Simulation summary

Formula & Symmetry & Case & Theory & Remark & Result \\
\hline
Al(CH3)Cl adsorbed on Al-terminated Al3Ti(110) & - & - & rev-vdW-DF2 & - & net Bader charge of the adsorbate -0.55 e; adsorption-induced work function change at a coverage of one adsorbate per 1.4 nm² 0.12 eV; highest harmonic vibrational frequency of the adsorbate 3005 cm⁻¹ \\
Zr(NMe2)4 adsorbed on amorphous HfO2 with 6.7 OH per nm² & - & coverage 0.84 per nm², reacted: ZrC8H25N4 (with H from the surface, on Hf and O) & ωB97M-V//r2SCAN+rVV10 & not checked against measurements; one small patch, and a learned potential made the glass; other products may be lower & reactive chemisorption energy, gas-phase reference (negative = exothermic) -3.16 eV \\
pair of neutral Na and Tc atoms in vacuum & - & lowest-energy electronic solution found, vs. two non-interacting atoms & scalar-relativistic MP2 & not checked against measurements & potential energy of interaction with the atoms 1.3 Å apart 24.83 eV; potential energy of interaction with the atoms 1.4 Å apart 16.52 eV; potential energy of interaction with the atoms 1.5 Å apart 11.26 eV; potential energy of interaction with the atoms 1.6 Å apart 7.958 eV; potential energy of interaction with the atoms 1.8 Å apart 3.869 eV \\
interstitial H near the interface of amorphous Al2O3 on amorphous InGaZnO4 & - & 1.7 Å into the amorphous InGaZnO4 from interface 2, bonded to 1 O at charge +1, bonded to 1 In at charge -1 & DFT-HSE06 & one site in one model & spin-only total magnetic moment of the supercell, charge state -1 0.00 μ_B; shortest interatomic distance from the H atom to a bonded neighbour, In, charge state -1 1.786 Å; net atomic charge on the H atom from IAO population analysis, charge state -1 -0.22 e \\
an extra Ru atom in amorphous LaAlO3 & - & charge +2, Fermi level at mid-gap, mean over cells' lowest sites & HSE06 on r2SCAN geometries & not checked against measurements; a learned potential made the glass & solution energy relative to a free Ru atom -3.21 eV \\
SiO2 on Si(111) & - & Si atom (bonded to 4 O at 1.60 to 1.63 Å; 6.0 Å into the amorphous SiO2 from the interface) in a stack & r2SCAN ΔSCF on HSE06 geometries & atoms' shifts narrowly missed their lab check; one small model of the interface; the frozen core made Si's shifts 12% too large in test molecules; includes this model's interface dipole & Si 2p BE shift (reference: mean Si⁰ peak position inside the Si layer) 3.79 eV \\
[Zr(C3H6NO2)(OH)3(H2O)]⁰(aq) & - & distorted octahedral, singlet, ligand bound by 1 amine N and 1 carboxyl O; ligand, in any protonation state: L-alaninate & B3LYP-D4/C-PCM with no outer waters & - & bond distance between the zirconium centre and the carboxyl O donor atom 2.158 Å; d(Zr–N_amine) 2.391 Å; shortest Zr–O(hydroxide) distance 1.996 Å; maximum Zr–O bond length to a hydroxide ligand 2.010 Å; bond length R(Zr–OH₂) 2.379 Å \\
wurtzite GaN with Gd on 33.3% of the cation sites & - & stress-free, one quasi-random Ga32Gd16N48 cell & DFT (LDA) & not checked against measurements & thickness-extensional coupling factor squared, k_t² 8.6 % \\
interstitial H in a stack of monoclinic ZrO2(010) between TiN(001) electrodes with 5.5 more O per nm² & - & 4.5 Å from the electrode's outer plane at interface 1, in the monoclinic ZrO2, 9.2×10¹³ per cm² & LAK & one site in one model & defect-induced gain in Bader electrons of the electrode 0.38; Bader effective charge of the H atom (negative = electrons gained) 0.62 e \\
a-Si3N4 slab terminated by NH2 (4.3 nm⁻²) and NH (4.3 nm⁻²) & - & reaction N-H* + Ru(EtCp)(NC4H4) → N-Ru(EtCp)* + pyrrole (Ru(EtCp)(NC4H4) = (ethylcyclopentadienyl)(pyrrolyl)ruthenium) at a full inhibitor layer of acetic acid (bound by AcOH + NH2* → C2H3O2* + NH3; 4.3 per nm²), supercell area 1.16 nm², p_gas = 10 Pa & transition-state theory on HSE06-D3(BJ)//r2SCAN+rVV10 & not checked against measurements; its edge-sharing tetrahedra may be unusually reactive; one patch of a glass that a learned potential made; the slab has a lower form; with estimated vibrations & Arrhenius activation energy referenced to the adsorbed state at 250 °C 2.29 eV; log10(k/s⁻¹) from the adsorbed state at 250 °C -9.8; log10 of the backward rate constant (s⁻¹) at 250 °C 8.1; E_A (Arrhenius) for volatile product desorption at 250 °C 1.02 eV; decadic logarithm of the rate constant for release of the gaseous product from the surface in s⁻¹ at 250 °C 8.8; log10 of the reactive sticking probability at 250 °C -20.2 \\
IGZO & R3m, rhombohedral & antimony-for-zinc substitution (Sb_Zn), ordered approximant, net defect charge +3 e & DFT-HSE06 & its small supercell probably lowers the symmetry & minimum principal value of the onsite force-constant tensor Φ_ii of the antimony atom 34.2 eV/Å²; middle eigenvalue of the on-site force-constant matrix of Sb 44.9 eV/Å²; on-site spring constant k_max of antimony in the direction of greatest stiffness 45.1 eV/Å² \\
N on O's site in amorphous Ga-Zn oxide (Ga:Zn = 1:5) & - & at an O site originally bonded to Ga at 1.82 Å, Zn at 1.96 Å, Zn at 2.02 Å, Zn at 2.38 Å & DFT-HSE06 & a learned potential made the glass; not checked against measurements, and a related check on crystals missed; one site in one model & trap level E_t − E_v (+1/-1) 1.30 eV \\
the reaction SiBr2Cl2* → SiBr2Cl* + Cl* on Si-terminated Mo5Si3(110) & - & - & r2SCAN+rVV10//rev-vdW-DF2 & not checked against measurements & reaction energy for separately adsorbed reactants and products -1.62 eV \\
bare Ru(0001) slab & - & Si atom (bonded to 3 Ru of the surface) of the adsorbed product of the step SiH2* → SiH* + H* (earlier: SiH4 dissociates at its bond to H, then the fragment gives H to the face), θ = 0.99 nm⁻² & RPBE ΔSCF on r2SCAN+rVV10 geometries & not checked against measurements; one H had left the Si atom beforehand, which the equation doesn't show; the product may have lower forms & silicon 2p3/2 core-electron binding energy shift (ΔCEBE) from Si bonded to 4 H in gaseous SiH4, after addition of the work function of the surface without adsorbate -3.72 eV \\
thermal ALD of NbSi2 on Si-terminated NbSi2(10-12) from NbCp(CO)4, then Si2Cl6, then H2 & - & doses: 10 Pa for 2 s then 100 Pa for 10 s then 100 Pa for 10 s, with 5 s purges & a mean-field microkinetic model on r2SCAN+rVV10//rev-vdW-DF2 (worse than guessing on published processes) & this model missed its lab check; the model has no sink for the precursor's carbon, so any that stays limits growth; saturation is unsure, as dense layers rebuild the surface; no growth of NbSi2, with solid SiC favoured; that may be false, as this functional puts deposition too far uphill & net Nb deposition per ALD cycle at 200 °C 0.00 atoms/nm²; net Si deposition per ALD cycle at 200 °C 0.00 atoms/nm²; net Nb deposition per ALD cycle at 300 °C 0.00 atoms/nm²; net Si deposition per ALD cycle at 300 °C 0.00 atoms/nm²; net Nb deposition per ALD cycle at 400 °C 0.00 atoms/nm²; net Si deposition per ALD cycle at 400 °C 0.00 atoms/nm² \\
gaseous Co(acac) & - & name: (acetylacetonato)cobalt & r2SCAN-D4//ωB97X-D3(BJ) & not checked against measurements; not a one-electron transition, so may not be a spectrum's first strong band & negative-ion vertical detachment energy 0.99 eV \\
P21/c HfO2 with 6.25% of the cations replaced by Ba, charge-balanced by O vacancies at 3.12% site concentration & - & 0 GPa, Hf30Ba2O62 quasirandom supercell, single configuration & r2SCAN+rVV10 & - & mean strain-clamped static permittivity, electronic plus ionic 18.5; minimum principal static dielectric constant (clamped, constant strain) 15.5; intermediate principal component of the static permittivity tensor (clamped) 18.6; largest principal static relative permittivity ε^S 21.6 \\
Ni(111) with one atom added on the surface & - & added Ni atom (originally bonded to 3 Ni), A = 1.30 nm² per surface cell & r2SCAN+rVV10 & - & Bader net atomic charge (NAC) of Ni 0.11 e; d_min(Ni–surface) 2.29 Å \\
gas-phase dissociative ionization e⁻ + BCl(OtBu) → B(OtBu) + Cl⁺ + 2 e⁻ & - & - & CCSD(T)//ωB97X-D3(BJ) & not checked against measurements & thermodynamic threshold (T = 0 K) 15.91 eV \\
dried amorphous SiO2, with strained, exposed Si and 1.4 free OH per nm² & - & Cl atom (in Cl3Hf; bonded to Hf; one of 3 alike) of the adsorbed product of the step O-H* + HfCl4 → O-HfCl3* + HCl, coverage 0.69 per nm² & PBEsol ΔSCF on r2SCAN+rVV10 geometries & not checked against measurements; one small patch, and a learned potential made the glass; the surface is metastable, as it has a lower form; the product may have lower forms & Cl 2p3/2 CLS vs. Hf-bonded Cl in gas-phase HfCl4 -0.80 eV \\
Si(111) with a monolayer of H (one on each outermost Si atom) & - & etch step (*Si)GeHCl2 + HF(g) + H2O(g) → *SiH + GeHCl2F(g) + H2O(g) (HF breaking the last Ge-Si back bond, with H2O as the proton's relay), 1.15 nm² slab model & HSE06-D3(BJ)//r2SCAN+rVV10 & its k-points omit Γ, so the gap may be too wide & theoretical energy gap E_g of the thin slab with its surface states prior to the reaction 1.85 eV; highest occupied level of the slab relative to the vacuum level before reaction -5.78 eV; pre-reaction lowest unoccupied energy level of the slab with respect to vacuum -3.93 eV; theoretical energy gap E_g of the thin slab with its surface states at the transition state 1.86 eV; theoretical thin-slab band gap including surface states after the reaction step and removal of any gaseous product 1.85 eV; E_HOMO of the reacted slab (E_vac = 0, any gas product removed) -5.27 eV \\
zinc blende SiGe & - & vacancy-hydrogen pair (Va_Si–H_i), an ordered alloy, charge 0, spin 1/2, about Cs symmetry, nucleus: Ge with 3 Si at 2.40 to 2.50 Å and 1 H at 2.75 Å, 3.71 Å from the atom with the most spin, mean of 2 alike & PBEsol on HSE06 geometries & rough, as it's sensitive to the k-mesh; the isotropic part lacks core polarization & isotropic component of the germanium-73 hyperfine tensor -21.9 MHz; ⁷³Ge anisotropic hf coupling A_aniso (A∥ = A_iso + 2A_aniso) -1.44 MHz \\
wolfram & Im-3m, cubic & aluminum diffusion by exchange with a vacancy, substitutional on the W site, paired with V_W & RPBE on r2SCAN geometries & not checked against measurements & migration energy for three-dimensional diffusion 1.88 eV; peak energy of the highest impurity–vacancy exchange step, measured from the most strongly bound impurity–vacancy pair 0.54 eV; E_b(solute–vacancy), with E_b > 0 for attraction 0.22 eV \\
substitutional nitrogen impurity (N_O) in an amorphous oxide of In and Ga in the atomic ratio 1:5 & - & at the oxygen site whose three bonds to gallium measured 1.84, 1.90 and 1.98 Å before defect formation & HISS & a learned potential made the glass; not checked against measurements, and a related check on crystals missed; one site in one model; includes a lasting rearrangement of the glass & O vacancy filling energy relative to ½N2 (q = 0 empty, q = -1 filled, E_F at the CBM, negative if exothermic) -0.99 eV; O vacancy filling energy relative to ½N2 (q = +2 empty, q = -1 filled, E_F at the CBM, negative if exothermic) -1.96 eV \\
aluminium nitride & P6_3mc, hexagonal & Al vacancy at the threading edge (a-type) dislocation, Burgers vector 1/3⟨11-20⟩, line along [0001], glide plane (1-100), core structure: 4 ring, one defect per 10.0 Å of line & HSE06 on r2SCAN geometries & the same calculation in r2SCAN missed its lab check in Si; may include the metastable core's own relaxation & defect–dislocation interaction energy at E_F = E_g/2 above the VBM, attraction counted as positive, charge -1 at the core and -2 in bulk 4.89 eV; defect–dislocation binding energy for q = +1, positive for attraction 6.37 eV; defect–dislocation binding energy for q = -1, positive for attraction 5.34 eV; defect–dislocation binding energy for q = -2, positive for attraction 4.66 eV; defect–dislocation binding energy for q = -3, positive for attraction 4.07 eV \\
fluorine-terminated m-ZrO2(-111) with a F surface density of 18.0 nm⁻² & - & reaction Zr* + 4 F* + 3 H2(g) → Zr vacancy + ZrH3F(g) + 3 HF(g) at a top Zr atom (originally bonded to already come out onto the surface, 6.4 Å from its site, and has 6 F), restructured surface, 1.33 nm² supercell & r2SCAN+rVV10 & this method missed its lab check on which materials etch; the surface has many rebuilt forms, and lower ones may exist; the surface is metastable, as it has a lower form & energy of the overall reaction per atom removed 9.63 eV \\
m-ZrO2 (010) slab in vacuum (P21/c, 6 cation layers) & - & 1 HCl adsorbed on each surface per 27 Å² cell & one-shot HSE06 on r2SCAN+rVV10 orbitals and geometries & not checked against measurements; sensitive to the arrangement of H; the k-mesh can miss a band edge & electron affinity from the bulk CBM, averaged over both surfaces 3.79 eV \\
a-InGaZnO (In:Ga:Zn = 2:1:2) & - & O atom (neighbours Ga at 1.87 Å (which has 3 O), Zn at 2.01 Å (4 O), In at 2.22 Å (5 O), Ga at 2.23 Å (5 O); 2.87 Å from the defect) at an O vacancy (charge +1; the missing O was bonded to 2 Ga and 1 Zn; nearest metals Ga at 1.7 Å, Zn at 2.0 Å, Ga at 2.3 Å, Zn at 3.0 Å and In at 3.1 Å) & LAK on r2SCAN geometries & a learned potential made the glass; it may ionize in a larger cell; this form is never the stable one in HSE06 & integrated s spin density within the atom's PAW sphere 0.008 electrons; p-electron spin moment of the atom within its PAW sphere 0.049 electrons \\
pair of neutral Ga and Os atoms in vacuum & - & lowest state found, a positive value means Os is the positive end of the dipole & scalar-relativistic r2SCAN & - & dipole moment with the atoms 1.4 Å apart -0.04 D; dipole moment with the atoms 1.5 Å apart 0.08 D; dipole moment with the atoms 1.6 Å apart 0.13 D; dipole moment with the atoms 1.8 Å apart 0.11 D; dipole moment with the atoms 2 Å apart 1.40 D; dipole moment with the atoms 2.2 Å apart 0.71 D \\
complex formation step C2H3N + [Ru(H2O)6]³⁺ ⇌ [Ru(C2H3N)(H2O)5]³⁺ + H2O in aqueous medium & - & ligand, in any protonation state: acetonitrile & r2SCAN-D4/SMD//B3LYP-D4 with no outer waters & the same calculation in ωB97M-V/SMD missed its lab check; the method's mean absolute error on like measurements is 8.8 log units & log10 K_assoc at T = 25 °C 6.9 \\
gas-phase dissociative ionization e⁻ + In(allyl)2 → In(allyl)⁺ + allyl + 2 e⁻ & - & - & CCSD(T)//ωB97X-D3(BJ) & not checked against measurements & thermodynamic threshold (T = 0 K) 7.25 eV \\
Ir adatom on freestanding pristine 1H-WSe2 monolayer, biaxially stretched by 2% & - & - & HSE06+rVV10 on r2SCAN+rVV10 geometries & the same calculation in r2SCAN+rVV10 missed its lab check; may not be converged & energy at the penetration transition state, referenced to the free atom -2.23 eV \\